First-principles data

wurtzite SiC (+2.25% shear deformation between [11-20] and [1-100]) was studied in GFN1-xTB (tight binding), where its computed band-gap energy equals 2.63 eV. In experiments on unstrained SiC (2H, P63mc), the band gap is 3.2 eV.
PdAg (space group C2/m) was studied in DFT (PBEsol) (remark: without LO-TO splitting), where its highest-frequency Γ mode without LO–TO splitting equals 211 cm^-1.
Within PBEsol0, Hf2Sn2Se3S5 (space group Cm) is found to have a computed band-gap energy of 2.16 eV.
Within hybrid DFT (HSE06), Rb2ZrClI2Br3 (space group Fmm2) (remark: doubtful: the cell and its end members may not have kept one structure) is found to have an enthalpy of mixing ΔH_mix from the I4mm end members Rb2ZrClBr5 and Rb2ZrClI5 of 2.210 meV atom⁻¹.
Pt (space group Fm-3m) (+3% [111] uniaxial strain) was studied in DFT (r2SCAN) (remark: doubtful), where its resistivity ρ at 300 K equals 11.8 uOhm cm. In the lab, unstrained Pt (Fm-3m) shows a resistivity of 9.83 μΩ cm (annealed).
Within DFT (r2SCAN), Ba3Sr3AsP2Br3 (space group Cm) is found to have a V/N of 35.2 Å3/atom.
Within SevenNet-l3i5 (machine-learned potential), HfNb3CN3 (space group P3m1) is found to have a GH of 131.1 GPa, a polycrystalline Young's modulus (Hill) of 343.4 GPa, an elastic stiffness c11 of 485.2 GPa, an elastic stiffness c12 of 217.7 GPa, an elastic stiffness c13 of 208.4 GPa and an elastic stiffness c33 of 464.8 GPa.
Within HSEsol, Ta5Re (space group P4/mmm) is found to have a V/N of 17.0 Å3/atom.